Calculated properties

Q: What does DFT-HSE06 give for a-Ga$_{2}$O$_{3}$:O_i (site that at defect charge 0 hosts a peroxo group, with two O–Ga bonds of 1.92 and 2.08 Å from one O and two of 1.89 and 2.10 Å from the other) (remark: a learned potential made the glass; not checked against measurements, and a related check on crystals missed; a single hole may be bound too weakly; one site in one model; includes a lasting rearrangement of the glass)?
A: The charge-state transition level (-/2-) under the CBM is 1.93 eV and the charge-state transition level (-/2-) referenced to the VBM is 1.74 eV.